| formula | symmetry | case | functional | result |
|---|---|---|---|---|
| Ga2 O7 Sr1 Y2 | I4/mmm, tetragonal | - | r2SCAN+rVV10 | mean atomic volume 12.2 Å³/atom |
| Cl6 Li1 Mg1 Rb3 | R-3c, rhombohedral | - | r2SCAN+rVV10 | B<sub>0</sub> 23 GPa |
| C4 Si3(001) | P4<sub>2</sub>/mnm, tetragonal | slab: large | the study of adsorption in HSE06+D4 (starting from r2SCAN's structures) | H adsorption energy (HSE06+D4) -0.71 eV |
| Ba2Sr2ZnSc2HfO8Te2 | I-4m2 | - | r2SCAN | magnetization M 0.00 μB/atom |